DFT-r2SCAN gives tetragonal La2N3OTa (#107) an energy relative to the most stable decomposition products of -24 meV atom⁻¹. DFT (LDA) predicts that orthorhombic Au3Cs2K4S2 (#71) has a density ρ of 5.31 g/cm3 and a DOS at EF of 0.12 per eV per atom. r2SCAN, averaged at 300 K predicts that rock-salt CaTe (Fm-3m) has an avg. mh* of 0.611 m_0. r2SCAN+rVV10 predicts that LiIO2F2 (Imma) has a density ρ of 4.43 g/cm3, an energy relative to the most stable decomposition products of 34 meV atom⁻¹ and a cohesive energy Ec of 3.29 eV/atom. DFT-r2SCAN predicts that monoclinic O6SbSr2Ta (#14) has a heat of formation of -2.7 eV/atom. r2SCAN+D4 predicts that Ge2Te3I4 (P-3m1) has a volume per atom of 36 Å^3/atom. DFT-PBEsol gives tetragonal TcTi2W3 (#123) a phonon-limited resistivity along the most conductive direction at 300 K of 6.89 μΩ cm, a maximum-to-minimum directional resistivity ratio of 1.80, a phonon-limited electrical resistivity at 77 K from the Ziman formula of 1.00 μΩ cm, a temperature coefficient of resistivity (TCR) due to electron-phonon scattering at 300 K of 0.38 % per K, a Drude transport lifetime τtr at T = 300 K of 15.3 fs and a plasma frequency (PBEsol) of 6.28 eV. PET-OMat, anharmonic (SCPH), at 300 K (on a structure that the potential relaxed and DFT didn't) predicts that TlInCl2 (Fm-3m) (temperature: 300) has a MLIP-based SCPH volume V at T = 300 K of 31.31 Å^3/atom.